* Mn22AlC6 [Fm-3m, no. 225]: r2SCAN meta-GGA volume 10.6 Å³ per atom
* PtGeSe4 [C2/m, no. 12]: r2SCAN+rVV10 elastic stiffness C44 59.5 GPa, elastic stiffness C55 18.9 GPa, elastic stiffness C66 13.5 GPa, elastic stiffness C15 -2.6 GPa, elastic stiffness C25 -3.0 GPa, elastic stiffness C35 -20.5 GPa
* Na3PbIn3I8 [R-3m, no. 166]: r2SCAN+rVV10 EFG V_zz (In) -1.28 ×10²¹ V/m², EFG asymmetry (In) 0.16, In quadrupolar coupling constant C_Q (absolute value) 23.9 MHz, In NQR frequency ν_NQR (highest line) 3.98 MHz
* Sr2SiSe2S2 [P21/m, no. 11]: r2SCAN+rVV10 bulk modulus divided by modulus of rigidity 1.88, longitudinal wave velocity 4.18 km s⁻¹, shear sound velocity 2.34 km s⁻¹, v_m 2.60 km s⁻¹, θ_Debye 263 K, minimum lattice contribution to the thermal conductivity 0.57 W/m·K